BaLa (P-6m2), on the lattice of BaSr; BLYP (remark: doubtful); Drude plasma frequency for light polarized along c 2.261 eV